According to r2SCAN with HSE06 band edges, interstitial Ti in InAl3As4 [P-43m] (an ordered alloy, in the growth that favours it most, with chemical potentials relative to the elements of -1.36 eV for Ti) (remark: a lower state may be missing; an unsure finite-size correction; not checked against measurements) has a formation energy at the VBM for charge state +4 of 0.69 eV and a formation energy at the VBM for charge state +3 of 0.81 eV.
At the r2SCAN with HSE06 band edges level, Be on Si's site in Si2CN4 [Aea2] (with chemical potentials relative to the elements of -2.6 eV for Be and -2.98 eV for Si) (remark: the host itself is unstable; the chemical potentials are unsure; not checked against measurements) shows a formation energy at the VBM for charge state -2 of 7.03 eV and a formation energy with the Fermi level at midgap of 1.26 eV.
According to r2SCAN+rVV10 with HSE06 band edges, Te incorporated on the Se sublattice in ordered Mg0.5Zn0.5Se [P-4m2, no. 115] (chemically ordered alloy, growth conditions giving the lowest formation energy, Δμ(Te) = 0 eV, Δμ(Se) = -0.59 eV with respect to elemental Te and Se) (remark: not checked against measurements) has a formation energy at the VBM for charge state +2 of 0.39 eV, a formation energy at the VBM for charge state 0 of 0.28 eV and a formation energy with the Fermi level at midgap of 0.28 eV.
According to HSE06, As on F's site in rhombohedral YOF [R-3m] (with the pure elements as reservoirs) (remark: an unsure finite-size correction; not checked against measurements) has a formation energy at the VBM for charge state +6 of -5.74 eV.
At the r2SCAN with HSE06 band edges level, Ru incorporated on the Si sublattice in zircon-type hafnium silicate (dopant-favourable growth limit, (Δμ_Ru, Δμ_Si) = (-1.39, -7.1) eV with respect to the elements) (remark: not checked against measurements) shows a formation energy at the VBM for charge state +3 of -1.25 eV, a formation energy at the VBM for charge state +2 of -1.04 eV, a formation energy at the VBM for charge state +1 of 0.60 eV, a formation energy at the VBM for charge state -1 of 7.11 eV, a formation energy at the VBM for charge state -2 of 12.49 eV and a formation energy at the VBM for charge state -3 of 17.90 eV.
At the r2SCAN with HSE06 band edges level, Pd incorporated on the Mg sublattice in magnesium aluminate spinel (dopant-favourable growth limit, (Δμ_Pd, Δμ_Mg) = (-0.09, -5.14) eV with respect to the elements) (remark: the defect may not keep this charge in a larger cell; an unsure finite-size correction; not checked against measurements) shows a formation energy at the VBM for charge state +4 of -0.47 eV.
At the r2SCAN with HSE06 band edges level, vanadium incorporated on the In sublattice in ordered In0.5Al0.5P [P-4m2, no. 115] (dopant-favourable growth limit, (Δμ_V, Δμ_In) = (-1.72, -0.63) eV with respect to the elements) (remark: not checked against measurements) shows a formation energy at the VBM for charge state +2 of 1.44 eV, a formation energy at the VBM for charge state +1 of 1.13 eV, a formation energy at the VBM for charge state 0 of 1.44 eV, a formation energy at the VBM for charge state -1 of 3.23 eV, a formation energy at the VBM for charge state -2 of 5.89 eV and a formation energy with the Fermi level at midgap of 1.44 eV.
According to r2SCAN with HSE06 band edges, C in an interstitial position in ordered Hf0.5Zr0.5O2 [P-1, no. 2] (ordered phase of the alloy, optimal growth conditions for incorporation, C chemical potential 0 eV relative to its elemental reference) (remark: a lower state may be missing; not checked against measurements) has a formation energy at the VBM for charge state -1 of 9.30 eV and a formation energy at the VBM for charge state -2 of 12.79 eV.